When the gas-phase reaction Zr(NH2)3(NMe2) → Zr(NH2)3 + NMe2 is calculated with a collision-limit estimate on ωB97M-V//PBE0-D3(BJ) (remark: not checked against measurements), the upper bound on log10(k∞/s⁻¹) at 200 °C is -21.1, the upper bound on log10(k∞/s⁻¹) at 300 °C is -14.1 and the upper bound on log10(k∞/s⁻¹) at 400 °C is -9.2.